compound, system, method, remark, nuclear quadrupole coupling constant C_Q of ⁷¹Ga [MHz], asymmetry parameter of the nuclear quadrupole interaction
amorphous In-Ga-Zn oxide (In:Ga:Zn = 1:2:1), "Ga atom (neighbours O at 1.83, 1.84 and 1.84 Å; H at 1.60 Å; nearest metal Zn at 2.93 Å; 1.6 Å from the defect) at an O vacancy holding two H (charge 0; as two H on metals; the missing O was bonded to 2 Ga and 1 Zn; nearest metals Zn at 1.7 Å, Ga at 1.9 Å, Ga at 2.1 Å, Ga at 3.1 Å and Zn at 3.3 Å)", HSE06 on r2SCAN geometries, such values missed their lab check; a learned potential made the glass, 22.6, 0.06